DFT results

When Cd6 S9 Se1 Te2 Zn6 (P31m, #157) is calculated with MACE-MPA-0 (machine-learned potential), the enthalpy of formation is -0.6 eV atom⁻¹.
When Ag4 Cd2 Ge2 S1 Se1 Te6 (Pm, #6) is calculated with MS1 (remark: doubtful: it includes the strain energy of another functional's geometry), the enthalpy of formation is -0.2 eV atom⁻¹.